First-principles data

Compound; Space group; System; Theory; Result
chalcopyrite InCuSe₂; -; (001) biaxial strain, ε = +1.5%; PBE+D3; "strain energy per atom 1.922 meV atom⁻¹; ⟨σ∥⟩ (tension positive) 0.877 GPa"
ordered Mg₀.₅Zn₀.₅O; R-3m; (0001) biaxial strain, ε = -1%; GLLB-SC; hole conductivity effective mass (directional harmonic mean) 1.188 m_e